Calculated properties

r2SCAN predicts that tetragonal IrScLa [P4/nmm, No. 129] has an optical reflectivity R at 450 nm of 44 %, an optical reflectivity R at 550 nm of 38 %, an optical reflectivity R at 633 nm of 48 % and an optical reflectivity R at 650 nm of 49 %.
r2SCAN predicts that tetragonal RhRuYGe2 [I-4m2, No. 119] has an interband ε_2 at 0.5 eV of 18, an interband ε_2 at 0.75 eV of 25, an interband ε_2 at 1 eV of 15, an interband ε_2 at 1.25 eV of 15, an interband ε_2 at 1.5 eV of 16 and an interband ε_2 at 2 eV of 18.
r2SCAN predicts that monoclinic CoFeB2 [P21/m, No. 11] has a logarithmic derivative of the magnetic moment with respect to volume of 2.42 and a bulk modulus of 269 GPa.
r2SCAN gives trigonal strontium metaniobate [P-31m, No. 162] a conduction-band effective mass of 5.10 m0.
r2SCAN+rVV10 predicts that tetragonal Bi3Mg4K [P4/mmm, No. 123] has a minimum Mg–Bi interatomic distance of 2.89 Å and a minimum K–Bi interatomic distance of 3.93 Å.
r2SCAN gives Cs3Cd4F12 [Im-3m] an interband ε_2 at 0.5 eV of 0.73, an interband ε_2 at 0.75 eV of 0.18, an interband ε_2 at 1 eV of 0.32, an interband ε_2 at 1.25 eV of 0.35, an interband ε_2 at 1.5 eV of 0.18 and an interband ε_2 at 2 eV of 0.01.
r2SCAN+rVV10 gives CuH2P2O7 [C2/c] a m_h* (5° from a) of 6.4 m0, an effective mass of holes in the b direction of 14 m0 and an effective mass of holes at 5° to the ab-plane normal of 19 m0.
r2SCAN predicts that orthorhombic Zn5MnSc6 [Immm, No. 71] has a Sc-3d N(E_F) per eV per Sc atom of 1.17, a Mn-3d N(E_F) per eV per Mn atom of 0.94 and a Zn-3d N(E_F) per eV per Zn atom of 0.020.